DFT results

Compound, Space group, Case, Method, Result
Ag3GeF7, Cm, -, "PBEsol, with HSE06's band energies", "hole transport lifetime τtr 1 fs; hole mobility along the highest-mobility axis (full matrix elements) 1 cm2/V·s; abs(S) at nh = 10¹⁸ cm⁻³ (same model) 710 uV/K; m*_DOS,h (HSE06 bands) 6.79 m_0; μ(m*_DOS/m0)^(3/2) for electrons 7 cm2/V·s; p-type weighted mobility μp(md*/m0)^(3/2) 7 cm2/V·s"
BaSn2Te3, "P-3m1, #164", carriers: both, "PBEsol, with HSE06's band energies", "hole transport lifetime τtr 27 fs; abs(S) at nh = 10¹⁸ cm⁻³ (same model) 300 uV/K; acoustic-phonon contribution to the hole resistivity, to the nearest 5% 0.00 %; m*_DOS,h (HSE06 bands) 0.25 m_0; ambipolar mobility 215 cm2/V·s"